| Compound | Space group | Case | Theory | Remark | Result |
|---|---|---|---|---|---|
| amorphous Ga-Zn-O with Ga:Zn = 1:1 | - | O atom (bonded to 2 Ga and 1 Zn; 2.93 Å from the defect) at interstitial H (charge -1; as H on metal; nearest metals Ga at 1.6 Å, Zn at 1.7 Å, Zn at 2.7 Å, Ga at 2.7 Å and Ga at 3.2 Å) | LAK on r²SCAN geometries | such values missed their lab check; a learned potential made the glass; usually not the lowest form at this charge; includes a lasting rearrangement of the glass | ¹⁷O quadrupolar coupling constant C_Q 4.38 MHz |
| amorphous SiO2 surface with 4.1 OH groups per nm² | - | gain peak (mostly the O-C stretch of CH3 bonded to O; the higher in wavenumber of 2 such) in the infrared difference spectrum (after less before, reacting groups only, field normal to the surface, 20 cm-1 line width) of the step O-H* + Si(nPr)(OMe)3 → O-Si(OMe)3* + C3H8, computational cell 1.5 nm² in area | r²SCAN+rVV10 | such values missed their lab check in r2SCAN+rVV10; one small patch, and a learned potential made the glass; the product may have lower forms | harmonic vibrational frequency 1111 cm⁻¹ |
| wurtzite GaN | P63mc | Sc on Ga's site next to interstitial F, net spin 0 μB at charge +1 and 1 μB at charge 0 | HISS | the same atoms are lower as another defect; a lower electronic state was found; one charge is never the lowest (negative U); one vibration describes it poorly; such values missed their lab check | electron–phonon coupling strength (Huang–Rhys factor) in charge state +1, from the geometry of charge state 0 73; ħΩ (charge +1, +1/0 configuration coordinate) 27 meV; ħΩ (charge 0, +1/0 configuration coordinate) 36 meV |
| Os2Al3 intermetallic | I4/mmm | free-standing 0.88 nm thick (110) film, decomposed using atomic-sphere projections, conduction along [1-10] at 300 K, film of 4 atomic planes | r²SCAN | - | relative contribution of atomic layer 1 from the top (aluminum and osmium) to the ballistic conductance 34.0 %; relative contribution of atomic layer 2 from the top (aluminum and osmium) to the ballistic conductance 16.0 % |
| sapphire (Al2O3) | - | hafnium-on-aluminum substitution neighboring a hafnium-on-aluminum substitution (Hf_Al–Hf_Al), charge -1, spin 1/2, about Ci symmetry, nucleus: Al with 6 O at 1.74 to 2.05 Å, 3.34 Å from the atom with the most spin, mean of 2 alike | HSE | the isotropic part lacks core polarization | aluminum-27 A-tensor principal value closest to zero 19.6 MHz; intermediate-magnitude principal value of the ²⁷Al hyperfine tensor 19.6 MHz; principal ²⁷Al hyperfine coupling of largest magnitude 23.0 MHz |
| OH/monoclinic ZrO2(001) adsorption system, bare surface | - | undissociated, 0.93 molecules/nm² | rev-vdW-DF2//r²SCAN+rVV10 | not checked against measurements; the surface is metastable, as it has a lower form; a bond of the surface opens | adsorbate binding energy E_b (more negative = stronger binding) -2.49 eV |
| β-Si3N4(0001) with 6.0 NH2 and 6.0 NH per nm² | - | reaction N-H* + AlH3(NEtMe2) → N-AlH2(NEtMe2)* + H2 (first ligand exchange), 1.50 nm² cell | transition-state theory on rev-vdW-DF2//r²SCAN+rVV10 | r2SCAN+rVV10 missed its lab check on barriers | common logarithm of the rate coefficient in s⁻¹ for reaction from the adsorbed state at T = 100 °C 0.7; common logarithm of the rate coefficient in s⁻¹ for reaction from the adsorbed state at T = 200 °C 3.3; common logarithm of the rate coefficient in s⁻¹ for reaction from the adsorbed state at T = 300 °C 5.0; common logarithm of the rate coefficient in s⁻¹ for reaction from the adsorbed state at T = 400 °C 6.2 |
| H2* + Cl* → HCl* + H* on NiSi(111) (Ni/Si termination, precovered with 6.9 Cl per nm²) | - | slab area 1.16 × 10⁻¹⁴ cm² per cell | RPBE//rev-vdW-DF2 | - | change in transition-state energy from the clean surface, with both energies relative to the gas 0.87 eV |
| antiparallel MgBr2/SnSe2 heterobilayer with AbC AcB stacking (MgBr2 on top) | - | stacking order: bottom → top, anions: uppercase, in-plane lattices: strained to match | optB86b-vdW | not checked against measurements | ΔV (top vacuum − bottom vacuum) 147.4 mV; interlayer shear phonon frequency with the layers treated as rigid 14.2 cm⁻¹; layer-breathing mode (LBM) frequency for rigid layers 28.9 cm⁻¹ |
| amorphous HfO2 with 6.7 F atoms/nm² | - | surface O atom (bonded to Hf, and to Mo of the adsorbate; 2.5 Å below the adsorbate-free surface's top heavy atom) beside intact adsorbed MoF6, areal coverage of 0.84 per square nanometer | r²SCAN+rVV10 | one small patch, and a learned potential made the glass; the surface is metastable, as it has a lower form; a bond of the surface opens | d(O–Hf) 2.31 angstrom; d(O–Mo_ads) 1.77 angstrom |
| an N vacancy with added F near the interface of Al2O3 on Al0.25Ga0.75N(0001) | - | 4.0 Å into the Al0.25Ga0.75N from interface 1, the Ga face, (0001), of Al0.25Ga0.75N against Al2O3 | HISS | one site in one model; not checked against measurements | binding energy E_b referenced to an isolated F atom, positive for a bound state, with the defect charge unchanged at +2 7.13 eV; binding energy E_b referenced to an isolated F atom, positive for a bound state, with the defect charge unchanged at +1 4.89 eV; binding energy E_b referenced to an isolated F atom, positive for a bound state, with the defect charge unchanged at 0 6.07 eV; binding energy relative to an isolated F atom (positive if bound) with the Fermi level at the valence band maximum of Al0.25Ga0.75N 6.09 eV; energy released on binding a free F atom with the Fermi level in the middle of the Al0.25Ga0.75N band gap 5.88 eV; BE w.r.t. free F atom (positive = bound, E_F at Al0.25Ga0.75N CB edge) 5.60 eV |
| transition state of the gas-phase ligand exchange Ti(CH3)Cl3 + Al(N(CH3)2)3 → Ti(N(CH3)2)Cl3 + Al(N(CH3)2)2(CH3) | - | on the singlet surface | ωB97X-D3(BJ) | - | absolute frequency of the imaginary mode 112 cm⁻¹; d(Cl–Al) of the additional bond between the reactants 2.68 angstrom; Mayer bond order (MBO) of the additional Cl–Al bond linking the reactants 0.30; Hirshfeld fragment charge (first reactant) -0.11 e |